Simulation summary

[PBEsol] GaAlBAs₃ [#44] (remark: doubtful): m_e* = 0.33 m_0
[vdW-DF-cx] CrPd5Te [P4/mmm], neutral Pd-on-Te antisite, 28-atom cell, from the pure elements (remark: not the ground state; doubtful: it includes the strain energy of another functional's geometry): formation energy E_f = 1.55 eV